AsTe [Fm-3m], -0.5% [001] uniaxial strain by HISS+SOC => calculated energy band gap 0.00 eV
CdZn₇O₈ [P3m1], -1% isotropic strain within the (11-20) plane by HSE06 => ε_⊥ (normal to the (11-20) plane) 1.112 %
LuPdAl [Pnma] by r2SCAN => volume 18.8 Å^3/atom
BaCaMnCoO₅ [I4/mmm], -1% [001] uniaxial strain by optPBE-vdW => near-Fermi-level density of states (DOS, window half-width ≈ 0.4 eV) 0.494 states/eV per atom, spin polarization near E_F -32.06 %, maximum site-projected spin moment 3.023 μ_B
LaNi₄Al₃ [R-3m] by PET-OMat-S (machine-learned potential) => volume 15.2 Å^3/atom
CuAgC₄N₆ [Amm2], +2% isotropic strain within the (001) plane by PBEsol (remark: doubtful) => hole effective mass (harmonic mean over directions) 3.185 m0
TaCu [P2₁/m] by PET-OMat-S (machine-learned potential) => formation energy from the elements 0.10 eV/atom
CoGaAl2 [Cmcm] by r2SCAN => near-Fermi-level density of states (DOS, window half-width ≈ 0.2 eV) 0.364 states/eV per atom
Co2B [I4/mcm] by PET-OMat-S (machine-learned potential) => bulk modulus B_0 259 GPa
CdH2 [Pnma], on the lattice of CaH2 by LDA => calculated energy band gap 0.00 eV
Sc3CAs [Cmcm] by PET-OMat-S (machine-learned potential) => formation energy from the elements -0.89 eV/atom
WMoN2 [P-6m2], on the lattice of NbMoN2 by PBEsol+DMFT => largest screened d-shell local moment in the paramagnetic phase 0.145 μ_B, largest equal-time local magnetic moment of any d shell 1.722 μ_B, quasiparticle mass renormalization 1.094
CSe2 [P42/mnm] by evGW0@r2SCAN => calculated energy band gap 4.41 eV
BaLa₂MgS₅ [I4/mcm], -1% [110] uniaxial strain by r2SCAN => hole effective mass (harmonic mean over directions) 0.754 m0, energy difference ΔE with respect to the unstrained lattice 0.737 meV/atom, uniaxial stress σ (positive in tension) -0.908 GPa
MoNi₉As₂ [P4/mmm], +3.6% isotropic strain within the (110) plane by r2SCAN => calculated energy band gap 0.00 eV
PtNi₃SiGe [P-6m2] by r2SCAN => formation energy from the elements -0.28 eV/atom
SrMnGe [P4/nmm] by PBEsol+SOC => net magnetization 0.73 μB per atom
Sn2Pb3Si3 [Amm2] by r2SCAN => longest Pb–neighbour distance in the first coordination sphere 2.903 angstrom
ZrCo2Al [P4/mmm], P4/mmm order with 67% unlike pairs by r2SCAN => near-Fermi-level density of states (DOS, window half-width ≈ 0.4 eV) 0.338 states/eV per atom, spin polarization near E_F 58.42 %, maximum site-projected spin moment 0.891 μ_B
CaReF6 [R-3m] by r2SCAN => formation energy from the elements -2.97 eV/atom
C5H4Cl2OS2 [C2/c], on the lattice of C5H4Br2OS2 by SevenNet-0+D3(BJ) (machine-learned potential) => G_H 4.63 GPa, VRH Young's modulus 11.84 GPa, Poisson's ratio (Voigt–Reuss–Hill average) 0.279
Kr [P6₃/mmc], at a pressure of 8 GPa by RS-DDH+SOC => calculated minimum direct band gap 10.82 eV; vs measured: Kr (solid, Fm-3m) at ambient pressure: band gap 11.7 eV (20 K, optical absorption)
AgAlSiS4 [C2] by HSE06 => calculated energy band gap 3.16 eV
Ta₇Ni [I4/mmm] by vdW-DF2 => volume 18.4 Å^3/atom